Ba2AuO2Cl (R-3m) by GGA-PBEsol => static dielectric constant ε0 9.2
chalcopyrite magnesium silicon arsenide, under an applied pressure of 2 GPa by PBEsol+D3(BJ)-ATM (remark: doubtful) => static dielectric constant ε0 12.1
ordered K0.5Na0.5NbO3 (R3m) by r²SCAN (remark: doubtful: two programs disagree under PBEsol) => static dielectric constant ε0 51.8; vs observed: K0.5Na0.5NbO3 (alloy, Amm2): static permittivity 420 (ceramic, at 100 kHz)
CdZn2Te3 (Cc), biaxial ε∥ = -1.5%, (001) plane by r²SCAN => static dielectric constant ε0 10.5
CaMgSF2 (P4mm) by GGA-PBEsol => static dielectric constant ε0 8.8
magnesium metasilicate ilmenite, under uniaxial strain of +1.5% in the [1-100] direction by GGA-PBEsol => static dielectric constant ε0 9.9; vs observed: unstrained MgSiO3 (enstatite, Pbca): static permittivity 8.23 (natural mineral)
Ca2SeH2 (I4/mmm) by GGA-PBEsol => static dielectric constant ε0 14.3
Ba2TlInSb2 (Cm) by GGA-PBEsol (remark: doubtful) => static dielectric constant ε0 19.0